Computed values

Task: estimate the LAK on r2SCAN geometries result for a Zn atom (bonded to 4 O; to 5 O without the defect; 3.98 Å from the defect) at an O vacancy holding two H (charge 0; as two H on metals; the missing O was bonded to 1 Ga and 3 Zn; nearest metals Zn at 2.0 Å, Ga at 2.2 Å, Zn at 2.3 Å, Zn at 2.3 Å and Ga at 3.3 Å) in amorphous Ga-Zn oxide (Ga:Zn = 1:2) (remark: such values missed their lab check; a learned potential made the glass).
Answer: ⁶⁷Zn C_Q 19.0 MHz

Task: estimate the LAK on r2SCAN geometries result for a Zn atom (bonded to 3 O; to 4 O without the defect; 2.43 Å from the defect) at an O vacancy holding one H (charge +1; as H on metal; the missing O was bonded to 5 Zn; nearest metals Zn at 1.9 Å, Zn at 2.0 Å, Zn at 2.1 Å, Zn at 2.4 Å and Zn at 2.5 Å) in amorphous In-Zn oxide (In:Zn = 1:2) (remark: such values missed their lab check; a learned potential made the glass).
Answer: ⁶⁷Zn C_Q 52.4 MHz

Task: estimate the DFT (r2SCAN) result for a Zn atom (bonded to 4 O; 2.39 Å from the defect) at two interstitial H from a split H2 (charge 0; as one H on metal and a hydroxyl; the metals nearest to either H are Zn at 1.6 Å, Zn at 2.4 Å, Zn at 2.5 Å, In at 2.6 Å and In at 2.7 Å) in amorphous In-Zn oxide (In:Zn = 1:5) (remark: such values missed their lab check; a learned potential made the glass; includes a lasting rearrangement of the glass).
Answer: ⁶⁷Zn C_Q 17.2 MHz and quadrupole asymmetry parameter η 0.47

Q: What does DFT (r2SCAN) give for a Zn atom (bonded to 4 O at 1.94 to 2.10 Å) in amorphous gallium zinc oxide with an atomic Ga:Zn ratio of 1:5 (defect-free, quenched sample 7) (remark: such values missed their lab check; a learned potential made the glass; the sign means little, as η is near 1)?
A: The ⁶⁷Zn C_Q is 25.7 MHz and the quadrupole asymmetry parameter η is 0.98.